Computed values

DFT-PBE gives the molybdenum antimonide Mo3Sb2 (R-3m) (at 6 GPa) a N(E) within ~0.2 eV of EF of 0.771 states/eV per atom.
r2SCAN+rVV10 gives HfSeTe (P-6m2) a N(E) within ~0.2 eV of EF of 0.233 states/eV per atom.
revPBE+D3(BJ) predicts that α-SnO (P4/nmm) (-1.6% biaxial strain in the (001) plane) has a N(E) within ~0.2 eV of EF of 0.065 states/eV per atom, an E_strain of 4.816 meV/atom and an average in-plane stress (tensile positive) of -2.700 GPa.
RPBE gives Ti2MnFe intermetallic (P4/mmm) a N(E) within ~0.2 eV of EF of 0.602 states/eV per atom, an average vF of 3.927 10⁵ m/s, a spin polarization around the Fermi energy of -54.40 % and a highest spin magnetic moment among all atomic sites of 0.901 μB.
DFT-r2SCAN predicts that C40 NbSi2 (P6422) (-3.6% biaxial strain in the (0001) plane) has a N(E) within ~0.2 eV of EF of 0.417 states/eV per atom, an E_strain of 55.48 meV/atom and an average in-plane stress (tensile positive) of -17.43 GPa.
optB86b-vdW predicts that ordered Zr0.5Ti0.5Ge (Pmma) has a N(E) within ~0.2 eV of EF of 0.471 states/eV per atom.
DFT-PBEsol gives the magnesium palladium oxide MgPdO2 (R-3m) (on the lattice of MgNiO2) a N(E) within ~0.2 eV of EF of 1.093 states/eV per atom and an average vF of 1.791 10⁵ m/s.
DFT-PBE predicts that the scandium yttrium nitride Sc2YN3 (I4/mmm) has a N(E) within ~0.2 eV of EF of 0.020 states/eV per atom.
DFT (LDA) gives TlNbSe2Te2 (P-6m2) a N(E) within ~0.2 eV of EF of 1.134 states/eV per atom.
DFT-PBE predicts that CuGaSn intermetallic (I4mm) has a N(E) within ~0.2 eV of EF of 0.394 states/eV per atom and an average vF of 11.37 10⁵ m/s.
RPBE predicts that LiZrNbCo intermetallic (Pmm2) has a N(E) within ~0.2 eV of EF of 0.977 states/eV per atom.
DFT-r2SCAN predicts that the niobium molybdenum sulfide NbMoS4 (P-6m2) (+1% uniaxial strain along [1-100], other dimensions held) has a N(E) within ~0.2 eV of EF of 0.422 states/eV per atom.
LDA+SOC predicts that Ge2Ga2S5 (P-3m1) has a N(E) within ~0.2 eV of EF of 0.110 states/eV per atom.
DFT-r2SCAN predicts that La3Al intermetallic (P63/mmc) (on the lattice of Ce3Al) has a N(E) within ~0.2 eV of EF of 1.010 states/eV per atom.
DFT-r2SCAN predicts that LaZn (Pm-3m) has a N(E) within ~0.2 eV of EF of 0.999 states/eV per atom and an average vF of 4.094 10⁵ m/s.
PBE+D3(BJ) gives beta-TiBr3 (+3.6% biaxial strain in the (0001) plane, other dimensions held) (remark: doubtful) a N(E) within ~0.2 eV of EF of 0.655 states/eV per atom and a spin polarization around the Fermi energy of 66.40 %.
DFT (LDA) predicts that Sn2SSe2Te (P3m1) has a N(E) within ~0.2 eV of EF of 0.560 states/eV per atom.
DFT-r2SCAN gives Ni4GeSi3 (R3) (-1.5% biaxial strain in the (11-20) plane) a N(E) within ~0.2 eV of EF of 0.310 states/eV per atom, an E_strain of 4.322 meV/atom and an average in-plane stress (tensile positive) of -3.912 GPa.
DFT-PBE predicts that CaCuOSe (Pmmm) (on the lattice of CaCuOS) (remark: doubtful) has a N(E) within ~0.2 eV of EF of 0.258 states/eV per atom.
DFT-PBE predicts that Hf3Ge2 (P4/mbm) (-2% biaxial strain in the (110) plane) has a N(E) within ~0.2 eV of EF of 0.678 states/eV per atom.
rSCAN predicts that PtAuRuAl intermetallic (Pmmm) (at 9 GPa) has a N(E) within ~0.2 eV of EF of 0.759 states/eV per atom and an average vF of 4.114 10⁵ m/s.
WC gives the barium cerium tungsten sulfide Ba2CeWS6 (P4/mmm) (remark: doubtful) a N(E) within ~0.2 eV of EF of 0.477 states/eV per atom.
DFT-PBE gives Ti5CN4 (Immm) a N(E) within ~0.2 eV of EF of 0.387 states/eV per atom.
DFT-PBEsol predicts that the hafnium silicide HfSi (Cmmm) (on the lattice of TiSi) has a N(E) within ~0.2 eV of EF of 0.312 states/eV per atom, an average vF of 7.159 10⁵ m/s, a VRH shear modulus G of 104.4 GPa, a VRH-averaged elastic modulus E of 276.9 GPa, a Poisson's ratio (Voigt–Reuss–Hill average) of 0.326 and an aggregate compressional wave velocity VP of 5.764 km s⁻¹.